Computed values

We ran GAM on ZrNiGe(100) (space group Pnma) (thickness t = 9.8 Å) (remark: doubtful: it includes the strain energy of another functional's geometry) and found that its surface energy σ is 2.37 J m-2.